Computed values

| formula | theory | remark | result |
|---|---|---|---|
| P6$_3$/mmc Ta$_3$AlC$_2$(0001)/F$\bar{4}$3m ZnSe(111)A | r2SCAN+rVV10 | this method failed a lab check: work of separation | W$_{sep}$ 2.15 J/m2 |
| Fm$\bar{3}$m SrSe(100) on a Fm$\bar{3}$m Na$_2$Te(111) substrate | r2SCAN+rVV10 with HSE06 band edges | - | valence band lineup (SrSe measured from Na$_2$Te) -0.24 eV; conduction band lineup (SrSe measured from Na$_2$Te) -0.02 eV |
| Fd$\bar{3}$m LaNi$_2$(111) contact on Immm CsS(010) | r2SCAN+rVV10 with HSE06 band edges | this method failed a lab check: a barrier's change between two metals on one substrate | n-type SBH 1.08 eV; p-type SBH 1.62 eV |
| Im-3m Ra(111) on P63mc InN(0001)A | r2SCAN+rVV10 with HSE06 band edges | this method failed a lab check: a barrier's change between two metals on one substrate | n-type SBH -0.94 eV; p-type SBH 1.63 eV |
| Pnnm RuSb$_2$(110)/P$\bar{3}$m1 CaI$_2$(0001) | r2SCAN+rVV10 | - | W$_{sep}$ 0.20 J/m2; shortest film–substrate distance 3.77 Å; interface dipole 0.25 eV |
| Au(111) on CeO$_2$(111) | r2SCAN+rVV10 | this method failed a lab check: a work of adhesion's change between two substrates | W$_{sep}$ 0.77 J/m2; W$_{ad}$ (capped at 2γ_metal) 0.77 J/m2; angle of contact 112 deg |
| Y(0001) on VB(111) (CrB structure) | r2SCAN+rVV10 | - | W$_{sep}$ 3.58 J/m2; W$_{ad}$ (capped at 2γ_metal) 2.42 J/m2; angle of contact 0 deg; interfacial separation 2.06 Å |
| C2/m NbAs2(001) on Pm-3m BaZrO3(110) | r2SCAN+rVV10 with HSE06 band edges | this method failed a lab check: a barrier's change between two metals on one substrate | n-type SBH 0.59 eV; p-type SBH 4.09 eV |
| Hg0.3125Zn0.6875S0.75Se0.25/ZnSe0.8125Te0.1875 on GaAs(001) | HSE06 + spin-orbit coupling | - | conduction band lineup (ZnSe$_{0.8125}$Te$_{0.1875}$ measured from Hg$_{0.3125}$Zn$_{0.6875}$S$_{0.75}$Se$_{0.25}$) 0.727 eV; valence band lineup (Hg$_{0.3125}$Zn$_{0.6875}$S$_{0.75}$Se$_{0.25}$ measured from ZnSe$_{0.8125}$Te$_{0.1875}$) -0.506 eV; theoretical band gap E$_g$ of Hg$_{0.3125}$Zn$_{0.6875}$S$_{0.75}$Se$_{0.25}$ 1.785 eV; theoretical band gap E$_g$ of ZnSe$_{0.8125}$Te$_{0.1875}$ 2.006 eV |
| I4$_1$/amd YSi$_2$(001)/Pm$\bar{3}$m NbIr$_3$(100) | r2SCAN+rVV10 | - | W$_{sep}$ 6.48 J/m2; shortest film–substrate distance 2.35 Å; interfacial contact potential -0.55 eV |
| LaSn3 on diamond(001) | r2SCAN with HSE06 band edges | this method failed its lab check | n-type SBH 4.34 eV; p-type SBH 0.95 eV |
| P6/mmm ThNi$_2$(10$\bar{1}$1)/Pmn2$_1$ Cu$_2$CdSiSe$_4$(010) | r2SCAN+rVV10 | this method failed a lab check: work of separation | W$_{sep}$ 1.43 J/m2 |